| Compound | System | Functional | Result |
|---|---|---|---|
| gaseous C2HCl3⁺ | doublet, cation of: trichloroethylene | ωB97X-D3(BJ) | least positive Hirshfeld charge on one Cl atom 0.23 e; most positive Hirshfeld charge on one Cl atom 0.26 e; Hirshfeld charge on the CH group 0.19 e; Hirshfeld charge on the C atom that bears no H 0.08 e; lowest Hirshfeld spin population on one Cl atom 0.12; highest Hirshfeld spin population on one Cl atom 0.22 |
| gaseous CH2(SiCl3)2⁺ | doublet, cation of: bis(trichlorosilyl)methane | ωB97X-D3(BJ) | least positive Hirshfeld charge on one Cl atom -0.01 e; most positive Hirshfeld charge on one Cl atom 0.16 e; least positive Hirshfeld charge on one Si atom 0.39 e; most positive Hirshfeld charge on one Si atom 0.40 e; Hirshfeld charge on the CH2 group -0.09 e; lowest Hirshfeld spin population on one Cl atom 0.00 |
| gaseous C2Cl4⁻ | doublet, anion of: tetrachloroethylene | ωB97X-D3(BJ) | least positive Hirshfeld charge on one Cl atom -0.50 e; most positive Hirshfeld charge on one Cl atom -0.06 e; least positive Hirshfeld charge on one C atom -0.16 e; most positive Hirshfeld charge on one C atom -0.12 e; lowest Hirshfeld spin population on one Cl atom 0.00; highest Hirshfeld spin population on one Cl atom 0.38 |